First-principles data

FIRa (P4/nmm, No. 129) / r2SCAN+rVV10 / conduction-band effective mass 0.46 m_0
Br$_{8}$CsHg$_{2}$Mn (P$\bar{1}$, No. 2) / r2SCAN+U+rVV10 / conduction-band effective mass 2.20 m_0
FrNb$_{3}$O$_{10}$Sr$_{2}$ (P4/mmm, No. 123) / r²SCAN / conduction-band effective mass 0.46 m_0
BiMg2InO6 (R3) / r²SCAN / conduction-band effective mass 0.37 m_0
Nd2CuO4 (Cmce) / r²SCAN / conduction-band effective mass 1.90 m_0
CrO$_{3}$ (Pnma, No. 62) / r2SCAN+rVV10 / conduction-band effective mass 1.20 m_0
FrS$_{4}$Sb$_{2}$ (P$\bar{1}$, No. 2) / r2SCAN+rVV10 / conduction-band effective mass 0.60 m_0
CaFe$_{3}$O$_{5}$ (Cmcm, No. 63) / r2SCAN+U / conduction-band effective mass 15.00 m_0